Formula; Symmetry; System; Theory; Remark; Result
pristine ruthenium (0001) substrate; -; "C atom (bonded to 2 H, N and C; C-N 1.45 Å, C-C 1.53 Å) of intact adsorbed Zr(NEtMe)4, coverage 0.63 per nm²"; RPBE ΔSCF on r2SCAN+rVV10 geometries; "its lab check passed, but had no case like this; the hole is probably overscreened in this small cell; a charge-transfer final state, so the main line may lie higher"; core-level C 1s binding energy (from the Fermi level, calibrated to one measured line) 286.05 eV
three-step thermal ALD cycle Ni(Me-amd)2 → O2 → NH3 depositing Ni on Ni(111); -; doses: 10 Pa for 2 s then 100 Pa for 10 s then 100 Pa for 10 s, with 5 s purges, Me-amd: N,N'-dimethylacetamidinate; a mean-field microkinetic model on rev-vdW-DF2 (worse than guessing on published processes); "this model missed its lab check; may miss an oxide, with no Hubbard U; the model has no sink for the precursor's carbon, so any that stays limits growth; saturation is unsure, as dense layers rebuild the surface; the precursor may go on decomposing, so the real window may end far lower; the film may be impure"; lowest temperature of the ALD window (scanned from 50 to 400 °C) 150 °C
titanium silicide TiSi2; Cmcm; interstitial In diffusion, axes a < c < b; r2SCAN meta-GGA; "not checked against measurements; a lower, disordered structure isn't counted"; "migration barrier (within the (010) plane) 2.00 eV; migration barrier (in all three dimensions) 2.52 eV; solution energy at the highest saddle (against bulk In) 7.78 eV"
interfacial In in the Rh(111)/Al2O3(0001) coincidence interface (alpha polymorph of Al2O3, Al-terminated); -; one solute atom per 0.75 nm², matched at 3:1 surface cells, rotated by 30°, Al2O3 strained by -2.2% and -2.2%; RPBE; "the same calculation in r2SCAN missed its lab check; an idealized interface, with no sites tried inside the Al2O3; the cell's two interfaces act on each other across the thin layer; a lower structure may exist; a lower, rearranged form isn't counted"; Rice-Wang change in the work of separation per solute atom (negative if embrittling) (solute on the Rh fracture surface) -1.02 eV
hydroxylated monoclinic HfO2(-111), with 2.3 terminal OH and 2.3 bridging OH per nm²; -; "band of the bend of OH bonded to two Hf (the highest in wavenumber of 4 such; one mode per cell) at the reacting site after the step O-H* + RuCp2 → O-Ru(C5H5)* + CpH, 1.3 nm² cell"; rev-vdW-DF2; "such values missed their lab check in r2SCAN+rVV10; the product may have lower forms"; harmonic wavenumber 1052 cm-1
bilayer of GaSe-type GaInS2 (S-Ga-In-S from the bottom) in AbbA CaaC stacking; -; sites lettered from the bottom, anions in capitals; DFT-LDA; not checked against measurements; "valence band maximum relative to the vacuum above -6.520 eV; conduction band minimum relative to the vacuum above -5.052 eV"
amorphous In-Ga-Zn oxide (In:Ga:Zn = 1:4:1); -; "O vacancy holding one H (charge 0; as H on metal; the missing O was bonded to 1 In, 1 Ga and 1 Zn; nearest metals Zn at 2.3 Å, Ga at 2.4 Å, In at 2.6 Å, Ga at 2.9 Å and Zn at 3.1 Å)"; HSE06 hybrid DFT; "not checked against measurements; a learned potential made the glass"; energy relative to the mean of the two neighbouring charge states (positive if this form is never stable) 1.04 eV
zirconium silicide ZrSi2; Cmcm; freestanding NW (wire axis ∥ [100], D = 0.42 nm), 3 atoms per repeat, as ZrSi2; r2SCAN meta-GGA; -; "share of the bulk's bonds lost in the ideal cut (bonds of up to 3.27 Å) 62 %; share of undercoordinated atoms in the ideal cut 100 %"
rhombohedral Bi2Te3; -; Ta_i; r2SCAN+rVV10; "the spin is unsure; a lower state may be missing"; "unpaired electrons (charge +5) 0.0; unpaired electrons (charge +4) 1; unpaired electrons (charge +3) 2; unpaired electrons (charge +1) 2; local moment on the Ta atom (charge +4, in its PAW sphere) 0.59 μB; local moment on the Ta atom (charge +3, in its PAW sphere) 1.07 μB"
gas-phase ligand exchange Ir(acac)(cod) + BCl3 → Ir(cod)Cl + BCl2OC(CH3)(CHC(CH3)(O)); -; acac: acetylacetonate, cod: 1,5-cyclooctadiene; PW6B95-D3(BJ)//ωB97X-D3(BJ); not checked against measurements; reaction enthalpy at 298 K -32.3 kJ/mol
amorphous multicomponent oxide with In, Ga and Zn cations in a mole ratio of 1:1:4; -; O atom (bonded to 1 In, 1 Ga and 2 Zn at 1.88 to 2.24 Å), defect-free, quenched sample 5; HSE06 on r2SCAN geometries; "such values missed their lab check; a learned potential made the glass"; quadrupole coupling C_Q of ¹⁷O 3.05 MHz
SnO2 in non-crystalline form; -; reaction Sn-O + CH3OH → Sn-OCH3 + H-O of one molecule with one Sn-O bond, at one 1.92 Å bond picked for a low transition state, with the attacked Sn bonded to 6 O, and the leaving O to 2 Sn at an angle of 140° to the bond; r2SCAN+rVV10; "this method missed its lab check on reaction energies; a learned potential made the glass; other bonds change too; the search is unsure in glasses with a metal; the attacked bond doesn't fully break"; reaction energy (from the free gas and the empty glass, negative if favourable) 0.52 eV
Si–O bond-breaking reaction of H3PO4 with the titanium silicate cluster SiF3-OTi(OH)3 in water; -; 3 further explicit waters, etchant at 1 mol/L, associative path; r2SCAN-D4/SMD//B3LYP-D4; "this method missed its lab check; the vibrations don't confirm a saddle; includes the metal's uptake of water; the metal may hold too few waters; forms with a further bridge, which can be much lower, were left out"; Gibbs energy of the third transition state relative to the separated reactants (Si-O breaks, 25 °C) 29.8 kJ/mol
MeCp adsorbed on Si-terminated HfSi(210) (axes b < c < a); -; -; optB88-vdW//rev-vdW-DF2; the same calculation in rev-vdW-DF2 missed its lab check; formation energy (against CH4(g) and H2(g)) 4.77 eV
amorphous Ga-Zn oxide (Ga:Zn = 1:1); -; "H atom (neighbours Zn at 1.57 Å (which has 3 O), Zn at 1.99 Å (4 O); nearest O at 2.58 and 2.60 Å) at interstitial H (charge -1; as H on metal; nearest metals Zn at 1.6 Å, Zn at 2.0 Å, Zn at 3.2 Å, Ga at 3.2 Å and Zn at 3.5 Å)"; HSE06 on r2SCAN geometries; "such values missed their lab check, which had only other elements; a learned potential made the glass; usually not the lowest form at this charge"; "quadrupole coupling C_Q of ²H 0.058 MHz; field-gradient asymmetry η 0.36"
HfZrO4; Pc; Al on Zr's site next to W on Hf's site, polar orthorhombic phase, Hf and Zr in alternate (001) planes, charge +2, spin 1/2, about C1 symmetry, nucleus: Zr with 7 O at 2.06 to 2.30 Å, 3.64 Å from the atom with the most spin; HSE06 hybrid DFT; "the isotropic part is numerically unsure by about 3 MHz; the isotropic part lacks core polarization"; "principal ⁹¹Zr hyperfine value (smallest in size) 3.42 MHz; principal ⁹¹Zr hyperfine value (middle in size) 4.01 MHz; principal ⁹¹Zr hyperfine value (largest in size) 4.30 MHz"
amorphous Ga-Zn oxide (Ga:Zn = 1:2); -; "O atom (bonded to 1 Ga and 3 Zn; 2.90 Å from the defect) at interstitial H (charge -1; as a hydroxyl; nearest metals Zn at 2.4 Å, Zn at 2.4 Å, Ga at 2.5 Å, Zn at 2.9 Å and Zn at 3.1 Å)"; r2SCAN meta-GGA; "such values missed their lab check; a learned potential made the glass; metals trap two of the electrons, and in HSE06 such forms are almost never as stable as charge +1; includes a lasting rearrangement of the glass; the sign means little, as η is near 1"; "quadrupole coupling C_Q of ¹⁷O -3.09 MHz; field-gradient asymmetry η 0.90"
4H-SiC; P6_3mc; P_Si-V_C associate, on the hexagonal site of Si and the quasi-cubic site of C, net spin 1 μB at charge 0 and 0 μB at charge -1; HSE06 hybrid DFT; -; "mass-weighted displacement ΔQ between the charge states (0/-1) 2.13 amu^½ Å; largest displacement of an atom between the charge states (0/-1) 0.29 Å"
initially bare Al(100), then modified (added F: 0.8 per nm²); -; recoil ejection of Al from the surface, kick along the outward normal to the Al atom, which has 8 Al-Al and 1 Al-F bonds to the surface and lies 1.16 Å below the highest atom, 1.27 nm² cell at 0 K, one trajectory after a recoil of 4.996 eV; r2SCAN molecular dynamics; -; "force pulling the Al back (at 9 fs) 2.34 eV/Å; force pulling the Al back (at 19.08 fs) 1.01 eV/Å; force pulling the Al back (at 29.83 fs) 0.77 eV/Å; force pulling the Al back (at 41.45 fs) 0.83 eV/Å; force pulling the Al back (at 51.93 fs) 0.95 eV/Å; force pulling the Al back (at 65.77 fs) 0.97 eV/Å"
amorphous La2O3 on an amorphous HfO2 substrate; -; "O atom (bonded to 4 La at 2.25 to 3.14 Å; 6.3 Å from the defect's centre; 4.9 Å into the amorphous La2O3 from the other interface) at an O vacancy (charge +1; spin moment 1 μB; 3.5 Å into the amorphous La2O3 from the interface) in a stack"; HSE06 hybrid DFT; one small model of the interface; intrinsic-atomic-orbital (IAO) charge of O (ground state) -0.69 e
orthorhombic (Pca2_1) Hf0.5Zr0.5O2(001) ferroelectric capacitor with W(110) electrodes at zero bias; -; 8 cation planes thick, ordered alloy, bcc W strained to fit the film, abrupt single-domain model, polarization counted from cubic fluorite, with Pt in place of the metal of the electrode's first plane at its top interface, polarized toward the top interface; LDA on r2SCAN+rVV10 geometries; "not checked against measurements; an electrode reconstructed"; out-of-plane electric field in the film (negative if it opposes the polarization) 7.4 MV/cm
(0001)-oriented wurtzite Al0.67Sc0.33N between short-circuited titanium-terminated TiN(111) electrodes; -; 8 cation planes thick, ordered alloy with zigzag chains of the rarer cation, rock-salt TiN strained to fit the film, abrupt single-domain model, polarized from bottom to top, with one N vacancy in the layer of cation plane 2 from the bottom, one per 55 Å², neutral cell; LDA on r2SCAN+rVV10 geometries; "not checked against measurements; the electrode is strained by up to 5.6%"; vacancy formation energy (relative to N2 at 0 K, uncorrected) 4.97 eV
amorphous In-Ga-O with In:Ga = 1:2; -; "O atom (of a hydroxyl; neighbours Ga at 1.96 Å (which has 5 O), In at 2.23 Å (6 O); H at 0.971 Å; 0.97 Å from the defect) at interstitial H (charge +1; as a hydroxyl; nearest metals Ga at 2.5 Å, Ga at 2.7 Å, Ga at 2.7 Å, In at 2.7 Å and Ga at 3.3 Å)"; LAK ΔSCF on r2SCAN geometries; "a learned potential made the glass; without the cell's charged background, about 0.2 eV higher per unit of positive charge"; core-level O 1s binding-energy shift (relative to its element's mean in the defect-free film) 1.41 eV
amorphous In-Ga oxide (In:Ga = 1:5); -; O atom (bonded to 3 Ga at 1.84 to 2.14 Å), defect-free, quenched sample 3; HSE06 on r2SCAN geometries; "such values missed their lab check; a learned potential made the glass; the sign means little, as η is near 1"; quadrupole coupling C_Q of ¹⁷O -3.64 MHz